We ran DFT-PBEsol on a P dopant on a S site in MgAg2TiS4 (space group I-4) (1 of 16 replaced) and found that its substitution energy is 2.3 eV. We ran DFT-PBEsol on a (001)-oriented ordered Ta0.8Nb0.2 surface (space group I4/m) (6.6 Å thin film) and found that its density of states within about 0.2 eV of the Fermi level is 1.476 states/eV per atom. When the (11-20) surface of VMo2CrN4 (space group P-6m2) (5.5 Å film) is calculated with r²SCAN+rVV10, the surface energy is 3.1 J/m². We ran rVV10 on VSe2 (space group Cmcm) and found that its net moment is 0.3 μB per atom. When a Be dopant on an O site (site 1 of 3) in gamma-Ti3O5 (1 of 20 replaced) is calculated with DFT-PBEsol, the density of states within about 0.4 eV of the Fermi level is 0.563 states/eV per atom. When an In dopant on an Y site in AlB2-type YSi2 (1 of 8 replaced) is calculated with DFT (r2SCAN), the substitution energy is 3.8 eV. When Ca2AgIn5 (space group I4/mmm) is calculated with MS-PBEl, the density of states within about 0.4 eV of the Fermi level is 0.454 states/eV per atom. When a neutral Cd-on-In antisite in spinel CdIn2Se4 (28-site supercell, all Δμ = 0 relative to the elemental phases) is calculated with DFT-PBEsol, the defect formation energy is 1.0 eV. When Nb12Ga6BC5 (space group P-31m) is calculated with revTPSS (remark: doubtful: it includes the strain energy of another functional's geometry), the energy of formation is -0.6 eV per atom. We ran DFT (r2SCAN) on In7P6As (space group R3m) and found that its lattice constant a is 4.198 Å and its lattice constant c is 71.95 Å. When neutral interstitial S in ordered PbS0.25Se0.75 (space group Pmm2) (32-site supercell, all Δμ = 0 relative to the elemental phases) is calculated with DFT (LDA) (remark: doubtful: it includes the strain energy of another functional's geometry), the defect formation energy is 0.7 eV. When RhCo3 (space group P63/mmc) is calculated with hybrid DFT (HSE06) (remark: doubtful: the cells may be in different spin or electronic states, so their differences needn't come from the stated change), the net moment is 1.7 μB per atom. When a (110)-oriented ordered YGa0.2Al0.8 surface (space group P4/mmm) (5.0 Å thin film) is calculated with DFT (LDA) (remark: doubtful: it includes the strain energy of another functional's geometry), the surface energy is 1.3 J/m². We ran HSE12 on a (10-10)-oriented AgF surface (space group P6_3/mmc) (7.9 Å thin film) (remark: doubtful: it includes the strain energy of another functional's geometry) and found that its surface energy is 0.3 J/m². When La2CuZn4Al3 (space group P-4m2) is calculated with hybrid DFT (HSE06), the energy of formation is -0.4 eV per atom. We ran PET-OMat-S (machine-learned potential) on a Sb dopant on a Mo site (site 3 of 3) in TiMo3S5Se3 (space group Cm) (1 of 6 replaced) (remark: doubtful: it includes the strain energy of another functional's geometry) and found that its substitution energy is 3.7 eV.